Simulation summary

| Compound | Functional | Remark | Result |
|---|---|---|---|
| AlH(CH3)2(ads) + Ti(CH3)Cl3(ads) → AlH(CH3)2Cl(ads) + Ti(CH3)Cl2(ads) on Al-terminated γ-TiAl(110) | rev-vdW-DF2 | - | breaking Ti-Cl bond distance at the TS 3.65 Å; forming Al-Cl bond distance at the TS 2.98 Å; imaginary frequency of the transition state (magnitude, rigid slab) 55 cm^-1; Bader charge on the adsorbate in the transition state (net) -2.36 e; ZPE correction to the forward barrier 0.01 eV |
| reaction Ti(N(CH3)2)2Cl2* → Ti(N(CH3)2)2Cl* + Cl* on Al-terminated Al3Ti(110) | rev-vdW-DF2 | - | breaking Ti-Cl bond distance at the TS 3.40 Å; imaginary frequency of the transition state (magnitude, rigid slab) 81 cm^-1; Bader charge on the adsorbate in the transition state (net) -1.90 e; ZPE correction to the forward barrier -0.03 eV |
| the reaction TiCpCl* → Ti(Cp)* + Cl* on Si-terminated C49-TiSi2(021) (axes a < c < b) | rev-vdW-DF2 | the saddle has no imaginary mode on a rigid slab; the surface itself rearranges; the barrier may be far too high, as the path may not begin at the reactant's lowest pose | breaking Ti-Cl bond distance at the TS 2.74 Å; Bader charge on the adsorbate in the transition state (net) 0.30 e; ZPE correction to the forward barrier -0.02 eV |
| surface reaction Ti(NH3)Cl3_ads → Ti(NH3)Cl2_ads + Cl_ads on TiN(100), N/Ti termination | rev-vdW-DF2 | - | breaking Ti-Cl bond distance at the TS 3.33 Å; imaginary frequency of the transition state (magnitude, rigid slab) 79 cm^-1; Bader charge on the adsorbate in the transition state (net) -0.61 e; ZPE correction to the forward barrier -0.01 eV |